Computed values

rock-salt gallium(III) nitride (space group Fm-3m, cubic), vanadium incorporated on the Ga sublattice, 1/16 substitution / DFT-r2SCAN (remark: doubtful: the run may have ended in a false, metastable or unconverged electronic or spin state) / ΔE_sub: -1.20 eV
LaB2C (space group R-3m), Ta substituting for La (3-fold site), 1 in 6 / SevenNet-l3i5 (machine-learned potential) / ΔE_sub: 1.67 eV
Mg8PdAu2 (space group Immm), In substituting for Mg (next to 2 Au, 8 Mg and 2 Pd), 1 in 32 / DFT-PBEsol / ΔE_sub: 0.07 eV
CuInSiSe4 (space group I-4), Al substituting for Si, 1 in 5 / DFT-HSE06 / ΔE_sub: 0.04 eV
NbTa2Sb (space group P4_2/mmc, tetragonal), Mo incorporated on the Nb sublattice, 1/8 substitution / PET-OMat-S (machine-learned potential) / ΔE_sub: 0.33 eV
Hf3ZrS5Te3 (space group Pm), I substituting for Te (next to 2 Hf and 1 Zr), 1 in 6 / r²SCAN+D3(BJ) / ΔE_sub: -0.28 eV
Ir2Ba4O9 (space group P-3m1, trigonal), Se incorporated on the O sublattice (6-fold site), 1/18 substitution / DFT-r2SCAN (remark: doubtful) / ΔE_sub: 3.24 eV
Sr2GeO4 (space group P21/c), Si substituting for O (site 3 of 4), 1 in 16 / DFT-HSE06 / ΔE_sub: 6.84 eV
FrPbSb (space group C2/m), Te substituting for Sb, 1 in 12 / DFT-r2SCAN / ΔE_sub: -0.63 eV
Zr6PtPd (space group Pm-3), Na substituting for Zr, 1 in 24 / DFT-HSE06 / ΔE_sub: 2.46 eV
ordered Ga0.4Al0.6N (space group I-4m2, tetragonal), Pb incorporated on the Al sublattice (site 1 of 2), 1/15 substitution / DFT (LDA) (remark: doubtful: it includes the strain energy of another functional's geometry) / ΔE_sub: 6.46 eV
Cs2PoI6 (space group Fm-3m, cubic), Bi incorporated on the Po sublattice, 1/4 substitution / BEEF-vdW / ΔE_sub: 0.05 eV
CuAg2PSe4 (space group I-4, tetragonal), As incorporated on the P sublattice, 1/5 substitution / r²SCAN+SOC / ΔE_sub: 0.26 eV
double perovskite La2MgGeO6, Zr incorporated on the La sublattice, 1/6 substitution / r²SCAN+D3(BJ) / ΔE_sub: 3.62 eV
ordered CuBS1.5Se0.5 (space group C2, monoclinic), Hg incorporated on the Cu sublattice, 1/8 substitution / DFT-HSE06 (remark: doubtful: it includes the strain energy of another functional's geometry) / ΔE_sub: 3.22 eV
Pd2Ge (space group P31m), As substituting for Pd (11-fold site), 1 in 18 / DFT (LDA) (remark: doubtful: it includes the strain energy of another functional's geometry) / ΔE_sub: 1.62 eV
InAuPd2 (space group P4/mmm, tetragonal), Ni incorporated on the Au sublattice, 1/8 substitution / DFT-HSE06 / ΔE_sub: 0.75 eV
stannite Cu2CdSnS4 (space group I-42m), Co substituting for Cu, 1 in 8 / SevenNet-0 (machine-learned potential) / ΔE_sub: 0.55 eV
Z phase (CrNbN), Sb incorporated on the Nb sublattice, 1/8 substitution / DFT-r2SCAN / ΔE_sub: 5.81 eV
L10 CuAu, Si incorporated on the Au sublattice, 1/16 substitution / MACE-MPA-0 (machine-learned potential) / ΔE_sub: 0.37 eV
HfPtSi (space group Pnma), Bi substituting for Si, 1 in 8 / MS1 (remark: doubtful: it includes the strain energy of another functional's geometry) / ΔE_sub: 3.14 eV
L12 Pd3Fe (space group Pm-3m, cubic), Ta incorporated on the Pd sublattice, 1/24 substitution / DFT-PBEsol / ΔE_sub: -0.87 eV
AlIn4N2As3 (space group Cm, monoclinic), Si incorporated on the In sublattice (next to 4 As), 1/12 substitution / vdW-DF-cx (remark: doubtful: it includes the strain energy of another functional's geometry) / ΔE_sub: -0.32 eV
iron(II) pyrophosphate (space group C2/m, monoclinic), Si incorporated on the P sublattice, 1/6 substitution / DFT-r2SCAN (remark: doubtful: the reference from which the result counts may be unsound) / ΔE_sub: -3.14 eV